At the r2SCAN+rVV10 level, Rb2Sc2US6 (space group C2/m) shows an enthalpy of formation of -1.97 eV atom⁻¹. According to r2SCAN, Cs2TiH4F10 (space group P21/c, monoclinic) has an enthalpy of formation of -2.68 eV atom⁻¹. According to r2SCAN, NH4CmP4O12 (space group C2/c, monoclinic) has an E_above_hull of 0.0 meV/atom, an E_coh per atom of 5.10 eV atom⁻¹, a density ρ of 3.91 g cm⁻³, a total magnetization of 7 μB per formula unit and a formation energy E_f calculated with spin–orbit coupling (SOC) of -2.119 eV atom⁻¹. According to r2SCAN, LaNiP (space group P-6m2, hexagonal) has an enthalpy of formation of -1.26 eV atom⁻¹. At the r2SCAN+rVV10 level, C17H18OS2 (space group Iba2, orthorhombic) shows an electron effective mass along a of 1.9 m_0, a conduction-band effective mass along c of 2.0 m_0 and a m_e*[010] of 12 m_0. At the r2SCAN level, Ti4Ir3Zn (space group Fmmm, orthorhombic) shows a mean Bader charge on titanium atoms of 1.44 e, a mean Bader charge on iridium atoms of -1.80 e and a mean Bader charge on zinc atoms of -0.37 e. According to r2SCAN+rVV10, MgIn2Bi (space group P4/mmm, tetragonal) has a mean interband ε″ (800–2500 nm) of 44. At the r2SCAN level, La3Ga2AlO9 (space group P-3m1, trigonal) shows a 5d orbital population per La atom (occupied states) of 1.1, a mean energy of the filled lanthanum 5d states measured from the valence band edge of -2.40 eV, a 4f orbital population per La atom (occupied states) of 0.2, a mean energy of the filled lanthanum 4f states measured from the valence band edge of -1.48 eV, a 4s orbital population per Ga atom (occupied states) of 0.4 and a mean energy of the filled gallium 4s states measured from the valence band edge of -6.15 eV. At the r2SCAN shifted to the HSE06 gap level, P4ON6 (space group Pc, monoclinic) shows an absorption threshold for vertical transitions at α = 1 μm⁻¹ of 6.14 eV, a calculated energy difference ΔE (absorption onset minus band gap) of 0.24 eV, an absorption threshold for vertical transitions at α = 10 μm⁻¹ of 6.41 eV, an α_direct at λ = 589 nm of 0.00 per μm and a theoretical maximum power conversion efficiency of a 0.5 μm thick solar cell from direct absorption of 0.0 %. According to r2SCAN with spin–orbit coupling, Rb2K2HgAs2 (space group R-3m) has a spin splitting of the valence band of 0.00 meV, a spin-splitting coefficient α_VB of 0.00 eV Å, a CB spin splitting of 0.00 meV and a conduction-band spin-splitting constant α of 0.00 eV Å. At the r2SCAN level, Bi2ScAlO6 (space group P21/c, monoclinic) shows a V_zz(Bi) of -14.1 ×10²¹ V/m², an electric field gradient asymmetry η at the bismuth nucleus of 0.22, an absolute value of the nuclear quadrupole coupling constant of bismuth of 144 MHz, a highest ν_NQR(Bi) of 24.0 MHz, a V_zz(Sc) of 0.27 ×10²¹ V/m² and an electric field gradient asymmetry η at the scandium nucleus of 0.85. According to r2SCAN, Na2NiRh2S6 (space group C2/m) has a r2SCAN band gap before spin-orbit correction of 0.72 eV. At the r2SCAN level, LaCu6Zn6 (space group Immm, orthorhombic) (remark: metallic, and in good metals electrons carry most of the heat) shows a B/G ratio of 4.15, a longitudinal speed of sound of 4.22 km/s, a v_t of 1.80 km/s, a v_m of 2.03 km/s, a θ_D of 249 K and a minimum lattice thermal conductivity κ_min of 0.73 W/m-K. According to r2SCAN, Na2LaCeSn2 (space group P-6m2, hexagonal) has a ⟨V_Bader⟩(Na) of 11.0 Å³, a ⟨V_Bader⟩(La) of 27.8 Å³, a ⟨V_Bader⟩(Ce) of 27.3 Å³ and a ⟨V_Bader⟩(Sn) of 51.9 Å³. According to r2SCAN, HfTiNi (space group Cmcm) has a net magnetization of 0.00 μ_B/atom. According to r2SCAN, K2NaAsO4 (space group P21/m) has an enthalpy of formation of -1.89 eV atom⁻¹.